MACE-MPA-0 (machine-learned potential) gives Cu2ZnSnSe4 (space group I-42m) (+4.5% biaxial strain in the (001) plane, other dimensions held) an energy relative to the unstrained structure of 31.68 meV/atom and a mean in-plane stress σ∥ (positive = tensile) of 4.261 GPa.
DFT (PBEsol) predicts that CdZnTe2 (space group P-4m2, No. 115) (-0.5% axial strain in the [100] direction) has an energy relative to the unstrained structure of 0.151 meV/atom and a tension-positive uniaxial stress of -0.253 GPa.
DFT (PBEsol) predicts that In2SbAs (space group P-4m2, No. 115) (biaxially strained by +3% in the (001) plane) (remark: doubtful) has an energy relative to the unstrained structure of 9.347 meV/atom.
DFT (PBE) gives Lu4AlNbO10 (space group Cc) (+3% biaxial strain in the (001) plane) (remark: doubtful) an energy relative to the unstrained structure of 12.12 meV/atom.
MACE-MPA-0+D3(BJ) (machine-learned potential) gives Mg2GeSiO6 (space group R3) (-1.2% biaxial strain in the (0001) plane) an energy relative to the unstrained structure of 4.141 meV/atom and a mean in-plane stress σ∥ (positive = tensile) of -5.995 GPa.
DFT (PBE) predicts that LiNbO2 (space group P63/mmc) (+0.5% biaxial strain in the (0001) plane) has an energy relative to the unstrained structure of 0.644 meV/atom and a mean in-plane stress σ∥ (positive = tensile) of 2.532 GPa.
MACE-MPA-0 (machine-learned potential) predicts that IrRhPd2 (space group C2/m) (-3% uniaxial strain along [001], other dimensions held) has an energy relative to the unstrained structure of 19.02 meV/atom and a tension-positive uniaxial stress of -14.51 GPa.
PET-MAD-S 1.6 (machine-learned potential) predicts that Ca3La3Sn2 (space group Pmmm, No. 47) (biaxially strained by -4.5% in the (001) plane) has an energy relative to the unstrained structure of 32.63 meV/atom and a mean in-plane stress σ∥ (positive = tensile) of -4.082 GPa.